Computed values

Calculations on the reaction N-H* + MoO2Cl2 → N-MoO2Cl* + HCl at a full inhibitor layer of HCOOH (bound by HCOOH + NH2* → CHO2* + NH3; 4.3 per nm²) on a-Si₃N₄ surface bearing 4.3 NH₂ groups and 4.3 NH groups per nm² (simulation cell cross-section 1.16 nm²) with HSE06-D3(BJ)//r²SCAN+rVV10 (remark: not checked against measurements; its edge-sharing tetrahedra may be unusually reactive; one patch of a glass that a learned potential made; the slab has a lower form) yield an energy change of reaction from isolated reactants to adsorbed products of -0.76 eV.

Calculations on the surface reaction AlH(N(CH₃)₂)(ads) → Al(N(CH₃)₂)(ads) + H(ads) on Mo(110) with rev-vdW-DF2 (remark: this method puts whole depositions too far uphill; a bond is so stretched that an adsorbate may be little more than its pieces) yield a ΔE of reaction with adsorbates at infinite separation of -0.24 eV.

Calculations on the etch step (*Si)2SiBr2 + HBr(g) → (*Si)SiBr3 + *SiH (HBr breaking the Si-Si back bond; once the site has reacted with 1 HBr) on Si(111) with one Br on each top Si atom (1.15 nm^2 surface supercell) with r²SCAN+rVV10 (remark: not checked against measurements; includes the strain of a crowded layer; other bonds change too) yield an energy of reaction, separated reactants to product of -1.65 eV.

Calculations on the surface reaction CCHCHCHCCH₂CH₂CO* + O* ⟶ CCHCHCHCCHCH₂CO* + OH* on the Rh(111) slab with r²SCAN+rVV10//rev-vdW-DF2 (remark: not checked against measurements; the slab's lower magnetic state isn't used) yield a ΔE of reaction with adsorbates at infinite separation of 0.12 eV.

With optB88-vdW//rev-vdW-DF2, we obtain for the reaction ScCl3* + AlI2* → AlClI2* + ScCl2* on Al/Sc-terminated Al3Sc(111) (remark: this method puts whole depositions too far uphill) a ΔE of reaction with adsorbates at infinite separation of 0.67 eV.

Calculations on the reaction CH3NH* → CH2NH* + H* on Si-terminated ZrSi2(021) (axes c < a < b) with optB88-vdW//rev-vdW-DF2 (remark: not checked against measurements) yield a ΔE of reaction with adsorbates at infinite separation of 0.53 eV.

With rev-vdW-DF2, we obtain for the Mo(NH₂)F₃(a) + H(a) → Mo(NH₂)F₂(a) + HF(a) step on a β-Mo₂N(001) slab with both Mo and N in the terminating layer (remark: this method puts whole depositions too far uphill) a ΔE of reaction with adsorbates at infinite separation of 1.79 eV.

With optB88-vdW//rev-vdW-DF2, we obtain for the reaction Al(N(CH3)2)2* → Al(N(CH3)2)* + N(CH3)2* on Al-terminated RuAl(100) (remark: this method puts whole depositions too far uphill) a ΔE of reaction with adsorbates at infinite separation of 0.52 eV.

Calculations on the reaction MoOF4 → MoF4* + O* at a full inhibitor layer of acetic acid (bound by AcOH → C2H3O2* + ½ H2; 7.4 per nm²) on bare W(110) (1.48 nm² cell) with optB88-vdW//r²SCAN+rVV10 (remark: not checked against measurements; the inhibitors move aside, over an unknown barrier) yield an energy change of reaction from isolated reactants to adsorbed products of -0.80 eV.

With r²SCAN+rVV10//rev-vdW-DF2, we obtain for SiF₄(ads) → SiF₃(ads) + F(ads) on Ni-terminated δ-Ni₂Si(100) (axes b < a < c) (remark: not checked against measurements) a ΔE of reaction with adsorbates at infinite separation of -0.15 eV.

Calculations on conversion of the ring species cyclo[C(CC)CHCHCCHCH]* to cyclo[C(CC)CCHCCHCH]* with release of H* onto Ru(10-11) with optB88-vdW//rev-vdW-DF2 (remark: not checked against measurements) yield a ΔE of reaction with adsorbates at infinite separation of 0.17 eV.

Calculations on the etch step SOCl2(g) → Cl (on 1 Hf) + SOCl (on 2 Hf and 1 O) (SOCl2 breaking its S-Cl bond) on clean (-111)-oriented slab of monoclinic HfO₂ (1.31 nm^2 surface supercell) with r²SCAN+rVV10 (remark: not checked against measurements) yield an energy of reaction, separated reactants to product of -2.93 eV.

With RPBE//rev-vdW-DF2, we obtain for the reaction MoO2Br2* → MoO2Br* + Br* on Si-terminated Mo3Si(110) (remark: this method puts whole depositions too far uphill) a ΔE of reaction with adsorbates at infinite separation of -0.27 eV.

Calculations on the reaction [C5H5N]H* + Hf(NMe2)4 → [C5H5N]Hf(NMe2)3* + HNMe2 (Hf(NMe2)4 = tetrakis(dimethylamido)hafnium) at a full inhibitor layer of pyridine (bound by pyridine + H* → C5H6N*; 1.4 per nm²) on OH-terminated amorphous TiO₂ (4.1 OH nm⁻²) (simulation cell cross-section 1.46 nm²) with HSE06-D3(BJ)//r²SCAN+rVV10 (remark: not checked against measurements; one patch of a glass that a learned potential made; the reference layer relaxed to a lower form) yield an energy change of reaction from isolated reactants to adsorbed products of -1.82 eV and an E(separated products) − E(separated reactants) of -1.45 eV.

With optB88-vdW//rev-vdW-DF2, we obtain for CH₃CO_ads → CH₂CO_ads + H_ads on silicon-terminated CoSi₂(111) (remark: not checked against measurements) a ΔE of reaction with adsorbates at infinite separation of 0.22 eV.

With r²SCAN+rVV10//rev-vdW-DF2, we obtain for the reaction cyclo[C(CH3)N(CH3)SiN(CH3)]* → SiN(C(CH3)(NCH3))(CH3)* on Ir(111) (remark: not checked against measurements) a ΔE of reaction with adsorbates at infinite separation of -0.17 eV.

Calculations on CHCC(a) → CH(a) + C2(a) at the Al-terminated Al₃Ti(110) surface with rev-vdW-DF2 (remark: not checked against measurements) yield a ΔE of reaction with adsorbates at infinite separation of 0.71 eV.

Calculations on the reaction O-H* + MoCp2H2 → O-MoH2(C5H5)* + CpH (MoCp2H2 = bis(cyclopentadienyl)dihydridomolybdenum) on amorphous WO₃ with an OH density of 4.1 nm⁻², as a model of native W oxide (simulation cell cross-section 1.46 nm²) with rev-vdW-DF2//r²SCAN+rVV10 (remark: not checked against measurements; one patch of a glass that a learned potential made) yield an energy change of reaction from isolated reactants to adsorbed products of -0.64 eV, an E(separated products) − E(separated reactants) of 0.58 eV and a product desorption energy of 1.22 eV.

Calculations on the reaction Ni(iPr-amd)* → Ni(CH3CH(CH2)NC(CH3)NCH(CH3)CH3)* + H* on Al/Ni-terminated NiAl(110) (iPr-amd: N,N'-diisopropylacetamidinate) with rev-vdW-DF2 (remark: this method puts whole depositions too far uphill) yield a ΔE of reaction with adsorbates at infinite separation of 0.47 eV.

With r²SCAN+rVV10//rev-vdW-DF2, we obtain for CHCHO* → HCO* + CH* on Cu(111) (remark: not checked against measurements) a ΔE of reaction with adsorbates at infinite separation of 1.80 eV.

With r²SCAN+rVV10, we obtain for the reaction Si2H6 → SiH2(SiH3)* + H* (opening one of the surface's Si-Ge bonds) on Si₀.₅Ge₀.₅(100)-(2×1) with the dangling bond of each dimer atom saturated by one H (simulation cell cross-section 1.22 nm²) (remark: not checked against measurements; one random arrangement of the alloy) an energy change of reaction from isolated reactants to adsorbed products of -0.39 eV.

Calculations on the reaction MeSO3H → O3SMe* + H* (by O-H scission, opening one of the surface's Si-O bonds; MeSO3H = methanesulfonic acid) on OH-terminated amorphous SiO₂ (4.1 OH nm⁻²) (simulation cell cross-section 1.45 nm²) with ωB97M-V//r²SCAN+rVV10 (remark: not checked against measurements; one patch of a glass that a learned potential made; the slab has a lower form) yield an energy change of reaction from isolated reactants to adsorbed products of -1.18 eV.

Calculations on the reaction CoH(PF3)2* → Co(PF3)2* + H* on Al/Co-terminated CoAl(110) with RPBE//rev-vdW-DF2 (remark: this method puts whole depositions too far uphill) yield a ΔE of reaction with adsorbates at infinite separation of -0.18 eV.

With RPBE//r²SCAN+rVV10, we obtain for the reaction MoO2Cl2 → MoO2Cl* + Cl* on bare cubic TaN(100), distorted (simulation cell cross-section 1.54 nm²) (remark: not checked against measurements; a structure isn't fully relaxed; its electronic state is in doubt; the ideal slab's distortion is peculiar to this cell; the product is barely a minimum) an energy change of reaction from isolated reactants to adsorbed products of -3.13 eV.